DFT results

At the PET-OMat-S (machine-learned potential) level, V2Ti (space group Fd-3m, cubic) (ε_[111] = -1.5%, uniaxial) shows a mean atomic volume of 15.0 Å3/atom.